Computed values

[PBEsol] Cu (space group Fm-3m), solute Au on the (111) surface, unreconstructed, with the B step (close-packed, with a triangular microfacet), on the vicinal (332) surface with terraces 11.7 Å wide, one Au per 7.6 Å of step, with Au as an adatom on the terrace, in an fcc hollow: height above the unrelaxed terrace = 1.95 Å, shortest Au-Cu distance = 2.49 Å